Simulation summary

Calculations on NaAgO (space group I4/mmm) with HSE06@PBE yield a calculated smallest direct gap of 2.511 eV.
With GW (G₀W₀@PBE), we obtain for NbW2ReS8 (space group Pmm2) a calculated smallest direct gap of 1.751 eV.